First-principles data

formula  space group  case  method  remark  result
AgCuCl2  R3m, rhombohedral  -  DFT-PBE  without LO-TO splitting  maximum zone-center phonon frequency (no LO-TO splitting) 239 cm-1
rutile GeO2  P42/mnm, tetragonal  biaxially strained by +0.8% in the (001) plane  rigid-ion Morse (force field)  -  E_strained − E_unstrained 1.811 meV per atom; average in-plane stress (tensile positive) 3.797 GPa
Fe2CoPd  Cmmm, orthorhombic  biaxially strained by +1% in the (010) plane  DFT-PBEsol  -  longest Fe–X distance (X = first-shell neighbor) 2.791 Å; strain along the (010) plane normal -1.688 %
ordered Mg0.75Zn0.25O  Pm-3m, cubic  -  DFT-PBEsol  -  density 4.439 g/cc; average nearest-neighbour interatomic distance 2.115 Å; lattice parameter a 4.230 Å; mean distance between the zinc site and the 6 closest atoms 2.115 Å